Calculated properties

harmonic transition-state theory on r²SCAN+rVV10//rev-vdW-DF2 predicts that dissociation of adsorbed Ru(OH) into Ru* and OH* on Ru(0001) (remark: the same calculation in rev-vdW-DF2 missed its lab check on barriers) has a log10(k_1/s⁻¹), forward step, T = 200 °C of 3.2, a log10(k_1/s⁻¹), forward step, T = 300 °C of 4.8, a log10(k_1/s⁻¹), forward step, T = 400 °C of 5.9 and a log10 of the reverse rate coefficient in s⁻¹ per surface site at 300 °C, for unit coverages of the reacting species of 8.4.